[HSE06 hybrid DFT] Nb3Co2Cu (space group P-3m1, no. 164): atomic volume = 14.1 A^3/atom
[PET-OMat-S (machine-learned potential)] ordered AlP0.5Sb0.5 (space group P3m1, no. 156), uniaxial strain ∥ [11-20]: +3%: atomic volume = 25.6 A^3/atom
[HSE06 hybrid DFT] Hf2MoTl (space group Cmmm, no. 65): calculated band gap E_g = 0.00 eV
[vdW-DF-cx] ordered Mg0.5Zn0.5GeO3 (space group C2/c, no. 15) (remark: doubtful: it includes the strain energy of another functional's geometry): formation enthalpy = -1.92 eV/atom
[SCAN+rVV10] AuAgCl6 (space group P312), +1.12% shear strain between [0001] and [1-100]: strain energy = 0.105 meV/atom, τ_shear = 0.118 GPa
[HSE06 hybrid DFT] In2NAs (space group R3m, no. 160): DOS near E_F (about ±0.2 eV) = 0.127 states/eV per atom
[r2SCAN meta-GGA] NiIr2 (space group P-3m1, no. 164), using the RuIr2 cell parameters: c-axis Drude plasma frequency = 6.757 eV, direction-averaged resistivity scaling figure of merit (ρ_0λ) = 5.768 10⁻¹⁶ Ω m², in-plane ρ_0 × λ (⊥ c) = 5.630 10⁻¹⁶ Ω m², ρ_0λ along c = 6.065 10⁻¹⁶ Ω m²
[DFT (PBEsol)] ordered KSnSe2.5S0.5 (space group P1, no. 1): incompressibility = 17 GPa